Formula  Space group  System  Method  Remark  Result  experiment
LiZrPtGa(1 1 0) surface  F-43m  thickness t = 11.1 Å  WC  doubtful: it includes the strain energy of another functional's geometry  γ_surf 1.78 J/m^2  -
Hf4NiGe4  C2/m  zirconium-on-hafnium substitution (14-fold site), substitution level 1/12  SG4  -  D(E) averaged from about 0.4 eV below to about 0.4 eV above EF 0.452 states/eV per atom  -
VNi12Sb3  P4/mmm  -  DFT-HSE06  -  E_form -0.13 eV per atom  -
MgCd2Zn3S6  P31m  -  MACE-MPA-0 (machine-learned potential)  -  bulk modulus B 59 GPa  -
HfZrSn(1 0 0) surface  Pnma  thickness t = 11.7 Å  GAM  -  D(E) averaged from about 0.2 eV below to about 0.2 eV above EF 1.157 states/eV per atom  -
ordered In0.75Al0.25Sb  Amm2  neutral antimony monovacancy (next to 2 Al and 2 In), pure-element reservoirs, 32-atom supercell  DFT-PBEsol  -  formation energy 2.71 eV  -
LaAl3Ge2  P6_3/mmc  neutral hydrogen interstitial, 48-site supercell  DFT-r2SCAN  -  D(E) averaged from about 0.4 eV below to about 0.4 eV above EF 0.376 states/eV per atom  -
orthorhombic SiSe2  -  -  rSCAN  -  calculated bandgap 2.01 eV  SiSe2 (phase not stated): band gap = 2.4 eV
Ru3CoAl4  P4/mmm  Fe substituting for Co, 1 in 4  DFT-r2SCAN  -  D(E) averaged from about 0.4 eV below to about 0.4 eV above EF 0.694 states/eV per atom  -
Ta4GaAlC2  P-6m2  (11-20) surface, 4.6 Å film  PET-OMAD-S (machine-learned potential)  -  γ_surf 2.82 J/m^2  -
Sr2Pt2Sn  C2/c  -  SevenNet-l3i5 (machine-learned potential)  without LO-TO splitting  highest optical phonon frequency at Γ 149 cm^-1  -
FeIr3Rh12  P4/mmm  silver-on-rhodium substitution (site 1 of 5), x_Ag = 4.17%  r2SCAN+rVV10  -  D(E) averaged from about 0.4 eV below to about 0.4 eV above EF 1.138 states/eV per atom; DOS spin polarization near EF 1.62 %; total magnetic moment per cell 8.589 μB; largest on-site spin moment 3.424 μB  -
PbSnSe2(11-20) surface  R-3m  thickness t = 8.5 Å  PET-OMat-S (machine-learned potential)  -  γ_surf 0.20 J/m^2  -
RuPt2Au  R-3m  -  DFT-PBEsol  -  Debye temperature (elastic) 279.3 K  -
chalcopyrite AgGaTe2  -  rhenium-on-gallium substitution, substitution level 1/8  DFT-HSE06  doubtful: it includes the strain energy of another functional's geometry  substitutional energy 3.48 eV  -
ScGa2F9  P-3m1  -  PET-MAD-S 1.6 (machine-learned potential)  -  bulk modulus B 113 GPa  -